Crystal & Space group & Case & Theory & Activation barrier Ea for dissociative adsorption of H2O(g) calculated with the r2SCAN functional [eV] & Energy barrier for H2O dissociation from the molecularly adsorbed state (r²SCAN) [eV] & r²SCAN transition state energy for dissociative chemisorption of H2O [eV] & Adsorption energy of intact H2O (r²SCAN) [eV] & r2SCAN energy of H2O fragments coadsorbed on neighboring sites [eV] \\
\hline
titanium nitride(100) surface & - & - & r2SCAN & 0.00 & 0.39 & -0.17 & -0.56 & -0.44 \\
V3WB4 & Amm2 & (211) surface & r2SCAN & 0.00 & 0.65 & -0.30 & -0.95 & -1.38 \\